Simulation summary

transition-state theory on r²SCAN-D4//PBE0-D3(BJ) gives the gas-phase reaction ZrCl3(NMe2) → ZrHCl3 + MeN=CH2 (remark: not checked against measurements; the saddle lies below the separated products) a log10 of the high-pressure rate constant in s⁻¹ (200 °C) of -8.2, a log10 of the high-pressure rate constant in s⁻¹ (300 °C) of -4.0 and a log10 of the high-pressure rate constant in s⁻¹ (400 °C) of -1.4.
ωB97M-V/SMD//B3LYP-D4 predicts that the aqueous cleavage of the Si-C bond of Si(OH)3-C(SiH3)3 (a cluster model of SiC or SiCO) by F⁻ (3 further explicit waters, etchant at 1 mol/L, associative path) (remark: this method missed its lab check) has a Gibbs energy barrier at 25 °C (largest rise from the reactants or any minimum reached first) of 77.0 kJ/mol, a log10 of the Eyring rate per bond in s⁻¹ (25 °C, 1 mol/L of etchant) of -0.7 and a log10 of the second-order Eyring rate constant per bond in L mol⁻¹ s⁻¹ (25 °C, dilute limit) of -0.7.
r²SCAN+rVV10 predicts that the reaction O-H* + SiMe3(NHSiMe3) → O-SiMe3* + SiMe3(NH2) (first ligand exchange) on α-cristobalite SiO2(101) with 4.9 Q3 silanols (single Si-OH) per nm² (1.63 nm² slab cell) has a length of the new Si-O bond in the product of 1.66 Å.
HSE06 on r²SCAN geometries gives an O vacancy (charge +1; the missing O was bonded to 2 In and 2 Zn; nearest metals In at 2.2 Å, Zn at 2.4 Å, In at 2.5 Å, Zn at 2.6 Å and Ga at 3.7 Å) in reduced-density amorphous InGaZnO4 (ρ = 5.24 g cm⁻³) (remark: not checked against measurements; a learned potential made the glass; this form is never the stable one in HSE06) a standard deviation of the whole ESR pattern from In, Ga and H hyperfine splittings of 325.2 mT, a standard deviation of the whole ESR pattern from In, Ga and H hyperfine splittings (without the nucleus that adds most) of 192.7 mT and a participation ratio of the spin (as a share of a cell of about 170 atoms) of 0.046.
rev-vdW-DF2 predicts that arsenic replacing one aluminum atom in the outermost layer of the (110) surface of RhAl terminated by aluminum and rhodium (remark: this method missed its lab check on pure metals) has a substitution energy (As taken from gaseous AsH3 minus 3/2 H2, Al returned to solid Al) of -0.34 eV and a segregation energy (from the like site 4.3 Å deep, negative if this site is favored) of -2.11 eV.
DFT (LDA) gives indium-doped wurtzite ZnO (4.17% of the cation sites) with 2.08% compensating cation vacancies (unstressed single-domain crystal, disorder represented by a single Zn45In2O48 quasirandom cell) (remark: not checked against measurements; the gap is narrow, which makes responses unsure) a piezoelectric constant e33 of 1.97 C/m², a piezoelectric constant e31 of -0.56 C/m², a piezoelectric constant e15 of -0.52 C/m² and a piezoelectric constant e31,f of a clamped film of -1.73 C/m².
r²SCAN+rVV10 on r²SCAN geometries predicts that normal-density amorphous SiO2 prepared by bond switching with a single Mg interstitial (E_F − E_VBM = E_g/2) (remark: not checked against measurements; the glass is a bond-switching model) has a most stable charge state of 2 e.
one-shot HSE06 on r²SCAN+rVV10 orbitals and geometries gives a freestanding (110)-oriented tetragonal Hf0.5Zr0.5O2 (P42/nmc) thin film with a thickness of 6 cation layers (indices based on a 3.6 × 3.6 × 5.2 Å unit cell, layered Hf/Zr ordering, 4 adsorbed H2O per face, 26 Å² surface cell) (remark: not checked against measurements; some molecules are loosely bound and turn easily; sensitive to the arrangement of H) a change in ionisation energy from the bare film (from the bulk band edge, mean of both faces) of -1.46 eV.
transition-state theory on r²SCAN+rVV10 predicts that H2 adsorbed on hydroxylated monoclinic ZrO2(-111), with 4.5 bridging OH per nm², carrying the product of Mo(CO)6 → Mo(CO)5* + CO (1.33 nm² cell) (remark: not checked against measurements) has a log10 of the rate constant of molecular desorption in s⁻¹ (150 °C) of 12.8.
ωB97M-V//ωB97X-D3(BJ) predicts that the gas-phase dissociation CoH(CO)⁺ → CoH⁺ + CO (remark: not checked against measurements; a ground state's spin is unsure) has a dissociation energy at 0 K of 1.17 eV.
LAK on r²SCAN geometries gives an H atom (neighbours Zn at 1.63 Å (which has 3 O), Ga at 1.77 Å (5 O); nearest O at 2.52 and 2.61 Å) at an O vacancy holding one H (charge -1; as H on metal; the missing O was bonded to 1 In, 1 Ga and 2 Zn; nearest metals Ga at 1.5 Å, Zn at 1.9 Å, Zn at 2.6 Å, In at 2.7 Å and Ga at 3.6 Å) in amorphous In-Ga-Zn oxide (In:Ga:Zn = 1:3:2) (remark: such values missed their lab check, which had only other elements; a learned potential made the glass; it may ionize in a larger cell; metals trap two of the electrons, and in HSE06 such forms are almost never as stable as charge +1) a quadrupole coupling C_Q of ²H of 0.071 MHz and a field-gradient asymmetry η of 0.27.
HSE06-D3(BJ)//r²SCAN+rVV10 gives the reaction SnH2* + F* + H2(g) → SnH3* + HF(g) at a top Sn atom (originally bonded to 5 O and 1 F) on fluorinated rutile SnO2(110) slab with 9.3 surface F per nm² (lateral cell area of 1.29 nm²) (remark: not checked against measurements; a state may be metastable; sensitive to the slab's thickness) a reaction energy of the ligand's uptake of 2.01 eV.
transition-state theory on r²SCAN+rVV10 gives an isolated Ir adatom on Ir(111) with 0.25 ML of W substituted into the surface layer (remark: not checked against measurements; the program warned about an electronic state; the added element's arrangement is assumed) a rate per path of hopping in the easiest direction (25 °C) of 3.7e-05 s⁻¹, a rate per path of hopping in the easiest direction (100 °C) of 0.091 s⁻¹, a rate per path of hopping in the easiest direction (250 °C) of 680 s⁻¹ and a rate per path of hopping in the easiest direction (400 °C) of 95000 s⁻¹.
ωB97M-V//ωB97X-D3(BJ) predicts that gaseous ScH(vinyl) (name: hydrido(vinyl)scandium) (remark: not checked against measurements) has an adiabatic ionization energy of 6.06 eV.
ωB97M-V//PBE0-D3(BJ) gives the gas-phase reaction PdCp(allyl) → Pd(allyl) + Cp (remark: not checked against measurements; unsure, as CCSD(T) disagrees) a bond dissociation enthalpy at 298 K of 303.3 kJ/mol, a Gibbs energy of reaction at 298 K and 1 bar of 241 kJ/mol, a Gibbs energy of reaction at 500 K and 1 bar of 198 kJ/mol and a Gibbs energy of reaction at 700 K and 1 bar of 156 kJ/mol.
ωB97X-D3(BJ) gives gaseous Ta(SH)2 (name: bis(sulfanyl)tantalum) (remark: a ground state's spin is unsure) a zero-point energy of 0.467 eV, a lowest harmonic wavenumber of 86 cm-1 and a highest harmonic wavenumber of 2500 cm-1.
ωB97M-V//ωB97X-D3(BJ) predicts that cleavage of the PtBr2–CO bond in gas-phase PtBr2(CO) (remark: not checked against measurements) has a bond dissociation energy at 0 K of 1.54 eV.
r²SCAN+rVV10 predicts that SiMe3(NMe2) adsorbed on θ-TaN(0001), with a full layer of NH in the places of the next N (coverage 1.12 per nm², intact) (remark: an idealized termination) has a shortest hydrogen bond (N-H···N, from the surface's H to the acceptor) of 2.23 Å.
DFT (r2SCAN) gives m-phase HfO2 (P21/c) with a titanium content of 12.5% of all cations (polar-phase (111) in-plane lattice, ε_∥ = -2%, this phase in its lowest-energy epitaxial orientation, single quasirandom Hf28Ti4O64 supercell) (remark: not checked against measurements; the monoclinic phase is strongly distorted) a mean static permittivity (at fixed strain) of 26.0, a static permittivity normal to the film (at fixed strain, with its long axis at about 55° to the film's normal, its twofold axis at about 55° to the film's normal and the normal within its acute angle) of 25.9, a mean optical permittivity of 4.77, a lowest principal static permittivity (at fixed strain) of 15.9, a middle principal static permittivity (at fixed strain) of 25.2 and a highest principal static permittivity (at fixed strain) of 36.9.
r²SCAN+rVV10 gives a 5-layer stack of BN in Ab Ca Ac Ca Ab stacking (atomic planes listed from the bottom, A/B/C for anions and a/b/c for cations) (remark: not checked against measurements) a mean electrostatic potential at layer 2's atoms minus layer 1's (from the bottom) of -90.9 mV, an electron transfer upward from layer 1 to layer 2 of 2.96 ×10¹² cm⁻², a mean electrostatic potential at layer 3's atoms minus layer 2's (from the bottom) of 1.1 mV, an electron transfer upward from layer 2 to layer 3 of -0.03 ×10¹² cm⁻², a mean electrostatic potential at layer 4's atoms minus layer 3's (from the bottom) of -1.1 mV and an electron transfer upward from layer 3 to layer 4 of 0.03 ×10¹² cm⁻².
r²SCAN molecular dynamics gives one impact of a neutral 8 eV He atom on clean W(100) (incident along the normal, on a line that passes 1.81 Å from W at the top and 1.89 Å from W at the top, slab at 0 K) (remark: one trajectory, not a mean) a kinetic energy of the atoms that stay (at the run's end, after 136 fs) of 1.09 eV, a gain in potential energy (at the run's end, after 136 fs) of 0.54 eV and an energy carried off by the damping that stands for the surrounding solid (at the run's end, after 136 fs) of 0.11 eV.
DFT (r2SCAN) gives an O atom (bonded to 2 In and 1 Ga at 2.03 to 2.16 Å) in a-InGaZnO (In:Ga:Zn = 4:2:3) (quenched structure 2, no defects) (remark: such values missed their lab check; a learned potential made the glass) a quadrupole coupling C_Q of ¹⁷O of 4.20 MHz and a field-gradient asymmetry η of 0.88.
ωB97M-V/C-PCM//B3LYP-D4 gives the Si-C bond-breaking step in wet etching of low-k SiCOH (modeled by the Si(OH)3-CH3 cluster) by HF in water (3 additional explicit H₂O, etchant at 1 mol L⁻¹, associative reaction path) (remark: this method missed its lab check; the change with temperature is unreliable) a log10 of the Eyring rate per bond in s⁻¹ (80 °C, 1 mol/L of etchant) of -13.1.
r²SCAN ΔSCF predicts that an O atom (neighbours Ga at 1.89 Å (which has 4 O), Ga at 1.89 Å (4 O), Ga at 1.91 Å (5 O)) in indium gallium oxide (amorphous, 1 In per 5 Ga) (quenched structure 1, no defects) (remark: not checked against measurements; a learned potential made the glass) has a core-level O 1s binding-energy shift (relative to its element's mean in the defect-free film) of 0.22 eV.